Ta2N (P-31m), bound C–vacancy pair, with the vacancy on the N site,, lowest-energy N site, C with 6 Ta neighbours, incl. vacancy formation energy, C from CH4 with H2 as by-product, μ(N) from elemental N by PBEsol on rescaled r2SCAN geometries (remark: not checked against measurements) → solution energy without ZPE correction 2.31 eV, solution energy including r2SCAN zero-point energy 1.78 eV
bare InAs(110), band of the In-N stretch of N bonded to two C and In (mixed with the skeletal bend at N bonded to two C and In; one mode per cell) at the reacting site after the step SiMe3(NMe2) → SiMe3* + NMe2*, 1.6 nm² cell by GGA-PBEsol (remark: the product may have lower forms) → average length of the stretching bonds 2.087 Å
β-Ga2O3 (C2/m), Cd on Ga's site, charge 0, spin 1/2, on the Ga site with 6 O at a mean 2.00 Å, about C1 symmetry, nucleus: Ga with 4 O at 1.82 to 1.88 Å, 1.88 Å from the atom with the most spin by PBEsol on HSE06 geometries (remark: the isotropic part lacks core polarization) → isotropic hyperfine parameter a(⁶⁹Ga) -39.7 MHz, Ga-69 dipolar hyperfine constant A_dip (A∥ = A_iso + 2A_dip) 1.50 MHz
interstitial O near the interface of amorphous HfO2 on amorphous Al2O3, 1.9 Å into the amorphous Al2O3 from interface 1, bonded to 1 Al + 2 Hf at charge +2, bonded to 2 Al + 1 Hf at charge -2, Fermi level at the VBM of amorphous HfO2, against O2 molecules by HSE (remark: one site in one model; not checked against measurements) → formation energy (q = 0) 0.32 eV
Ir(111) (clean), band of the symmetric C-H stretch of CH2 bonded to C and Zn (one mode per cell) at the reacting site after the step ZnEt2 → ZnEt* + Et*, cell area 1.0 nm² by GGA-PBEsol (remark: not checked against measurements; the product may have lower forms) → integrated IR absorption intensity per cell, polarised along the surface normal 0.2 km/mol
dissociation of adsorbed AlCl3 into AlCl2* and Cl* on Al-terminated RuAl(100) bearing 2.5 acetylacetonate per nm², 1.61 nm² cell, acac: acetylacetonate by RPBE//rev-vdW-DF2 (remark: the saddle has no imaginary mode on a rigid slab) → barrier height from the adsorbed reactant to the transition state 0.32 eV
tungsten (110) (clean starting surface, added hydrogen coverage 3.5 nm⁻²), recoil ejection of W from the surface, kick along the outward normal to W, 10 W-W and 1 W-H bonds to the surface, 1.06 Å below the highest atom, 0.85 nm² cell at 0 K, one trajectory at 11.21 eV recoil by r2SCAN molecular dynamics → elevation of W relative to its starting height at an elapsed time of 16.19 fs 0.54 Å, elevation of W relative to its starting height at an elapsed time of 31.59 fs 1.02 Å, elevation of W relative to its starting height at an elapsed time of 49.19 fs 1.52 Å, elevation of W relative to its starting height at an elapsed time of 68.99 fs 2.00 Å, elevation of W relative to its starting height at an elapsed time of 94.83 fs 2.53 Å, elevation of W relative to its starting height at an elapsed time of 124.83 fs 3.02 Å
ZnO, defect pair of substitutional copper on the zinc site and substitutional gallium on the zinc site, ground-state configuration in each charge state by HSEsol (remark: not checked against measurements) → lowest principal value of the elastic dipole tensor for q = +1, EF = E_VBM (positive = expansive) -1.5 eV, P2 (principal elastic dipole components ordered P1 ≤ P2 ≤ P3, positive = expansive), q = +1, EF = E_VBM 1.1 eV, largest principal value of the elastic dipole tensor in charge state +1 with the Fermi level at the VBM (positive for lattice expansion) 2.8 eV
gaseous LaCl2(OtBu), name: (tert-butoxo)dichlorolanthanum by ωB97M-V without VV10//ωB97X-D3(BJ) (remark: not checked against measurements) → static electronic polarizability (αxx + αyy + αzz)/3 19.0 Å^3
the reaction CH3OH* → CH3O* + H* on Si-terminated ZrSi2(021) (axes c < a < b) by optB88-vdW//rev-vdW-DF2 (remark: the same calculation in rev-vdW-DF2 missed its lab check) → barrier height from the adsorbed reactant to the transition state 0.36 eV, Ea,app (from the gas-phase reactant) -0.41 eV
reaction HBr* → Br* + H* on Si-terminated tetragonal MoSi2(112) precovered with 6.5 Br per nm², surface cell area 1.24 nm² by r2SCAN+rVV10//rev-vdW-DF2 (remark: the same calculation in rev-vdW-DF2 missed its lab check on clean surfaces' barriers; the surface itself rearranges; the layer has a lower arrangement that the search missed) → barrier height from the adsorbed reactant to the transition state 0.29 eV
bare 4H-SiC(11-20), S atom (in SH; bonded to H, and to Si of the surface) of reacted H2S (split into SH (on Si) and H (on C)), adsorbate coverage of 0.93 per nm² by r2SCAN ΔSCF on r2SCAN+rVV10 geometries (remark: not checked against measurements; other products may be lower) → EB(S 2p3/2) − EB(S 2p3/2 of S bonded to 2 H in gas-phase H2S) -3.08 eV, initial-state contribution to the S 2p3/2 core-level shift relative to S bonded to 2 H in gas-phase H2S -0.40 eV, final-state contribution to the S 2p3/2 core-level shift relative to S bonded to 2 H in gas-phase H2S -2.68 eV